Computed values

We ran r²SCAN on Tl2Sn2Si2O7 (P-3m1) and found that its number of 6s electrons per thallium atom in filled states is 1.8, its normalized first moment of the occupied Tl 6s projected density of states about the VBM is -3.42 eV, its number of 6p electrons per thallium atom in filled states is 0.6, its normalized first moment of the occupied Tl 6p projected density of states about the VBM is -3.56 eV, its number of 5s electrons per tin atom in filled states is 1.4 and its normalized first moment of the occupied Sn 5s projected density of states about the VBM is -4.13 eV. We ran r²SCAN on NaLiCuF4 (Imma) and found that its CBM effective mass is 9.70 m₀. We ran r²SCAN+rVV10 on C11H16N2O2SiW (P-1) and found that its mean Bader basin volume V_Bader of N is 14.0 Å³, its mean Bader basin volume V_Bader of H is 6.9 Å³, its mean Bader basin volume V_Bader of W is 15.3 Å³, its mean Bader basin volume V_Bader of Si is 4.6 Å³, its mean Bader basin volume V_Bader of C is 12.4 Å³ and its mean Bader basin volume V_Bader of O is 18.7 Å³. We ran r²SCAN on ScNbRu2 (Pmma) and found that its Re(ε) at 633 nm is 10 and its imaginary dielectric function ε_2(633 nm) is 34. When KSe3 (C2) is calculated with r²SCAN+rVV10, the bulk modulus K is 14 GPa. We ran r²SCAN+rVV10 on Cs3InBr6 (P4_2/m) and found that its number of 5p electrons per cesium atom in filled states is 6.0, its normalized first moment of the occupied Cs 5p projected density of states about the VBM is -6.56 eV, its number of 5s electrons per indium atom in filled states is 0.9, its normalized first moment of the occupied In 5s projected density of states about the VBM is -5.26 eV, its number of 5p electrons per indium atom in filled states is 1.5 and its number of 4p electrons per bromine atom in filled states is 5.6. We ran r²SCAN on Tl2ErF5 (Immm) and found that its formation energy is -3.18 eV atom⁻¹. When Rb3SrCr2Cl9 (P-3m1) is calculated with HSE06, the theoretical minimum direct band gap is 1.80 eV.